compound & system & method & remark & result \\
\hline
(0001) face of GaN with three quarters of its outermost gallium atoms bound to OH and the remainder to H$_2$O & surface O atom (bonded to Ga, and to Si of the adsorbate; level with the adsorbate-free surface's top heavy atom) beside the adsorbed product of the step O-H* + Si2Cl6 → O-Si(SiCl3)Cl2* + HCl (SiCl3 = trichlorosilyl), 0.95 nm⁻² coverage & HSE06 ΔSCF on r2SCAN+rVV10 geometries & its lab check passed, but had no case like this; the slab has an unscreened polarization field; the surface is metastable, as it has a lower form; the slab's own field lowers the top's lines by roughly 0.2 eV against the substrate's; the product may have lower forms & BE(O 1s) relative to E$_{vac}$ of the surface prior to adsorption (single-line experimental calibration) 535.94 eV \\
β-Si$_3$N$_4$(0001) with 6.0 NH$_2$/nm² and 6.0 NH/nm² & band of the Si-N stretch of NH2 bonded to Si (mixed with the motion of the slab's own bonds; 5 modes per cell) at the reacting site before the step Ru(dmbd)(CO)3 → Ru(dmbd)(CO)2* + CO (dmbd = 2,3-dimethylbutadiene), supercell cross-section 1.5 nm² & DFT-PBEsol & not checked against measurements & per-cell infrared absorption intensity for light polarized normal to the surface 86 km/mol \\
dangling bond on Si bonded to two C and one O, near the interface between SiO$_2$ and the underlying 3C-SiC(001) & 0.8 Å into the 3C-SiC from interface 1, total charge 0, reaction: Si• + H2 → Si-H + H & HISS & one path at one site in one model; may include a change elsewhere in the stack; the reactants have a lower arrangement; the same calculation in HSE06 missed its lab check & energy of the initial state with respect to the neutral dangling bond plus free H$_2$ 0.86 eV \\
H$_2$O* → OH* + H* on Ru(0001) precovered with 1.3 dmbd nm⁻² & 1.59 nm² cell, dmbd: 2,3-dimethylbutadiene & rev-vdW-DF2 & - & d(O–H) at the transition state for the bond being cleaved 1.44 Å; ν‡ (magnitude of the imaginary frequency, fixed slab) 1166 cm^-1; Q$_{ads}$^TS (Bader, net) -0.39 e; ZPE difference between transition state and initial state -0.20 eV \\